Simulation summary

r²SCAN+rVV10 with HSE06 band edges gives BN(100) (F-43m) with a BaO(100) (Fm-3m) overlayer a valence-band offset (film minus the substrate) of -1.29 eV and a conduction-band offset (film minus the substrate) of -3.86 eV.